trirutile WV2O6, uniaxial strain ∥ [100]: +1.5%
functional: r2SCAN meta-GGA
theoretical band gap: 0.00 eV

Y3LuS4Te2 in P1, C2 order
functional: HSE06 hybrid DFT
theoretical band gap: 2.59 eV

Co2Sn3 intermetallic in P-3m1, trigonal
functional: PBEsol+DMFT
theoretical band gap: 0.00 eV

Ti3ZrC3 (titanium zirconium carbide) in Cmcm, orthorhombic, at the lattice parameters of Ti3VC3
functional: r2SCAN meta-GGA
theoretical band gap: 0.00 eV

ZrNbCAs in P-3m1, trigonal, ordered, space group P-3m1, 15% unlike pairs
functional: HSE06 hybrid DFT
theoretical band gap: 0.00 eV

Co2CuIn4 intermetallic in C2/m, monoclinic
functional: HSE12s
theoretical band gap: 0.00 eV

Ti2CrAg intermetallic in P4/mmm, tetragonal, at the lattice parameters of Zr2CrAg
functional: revTPSS
theoretical band gap: 0.00 eV

SnSi8C in R3m, rhombohedral, uniaxial strain ∥ [11-20]: -1.6%
functional: HSE06 hybrid DFT
theoretical band gap: 0.00 eV